- PtTeSe<sub>4</sub> (space group C2/m), ultrathin sheet, 1L: EV93 electron affinity 4.13 eV
- Li6S2Se (space group I4/mmm), (101) surface, 15.8 Å film: DFT-LDA electron affinity 2.06 eV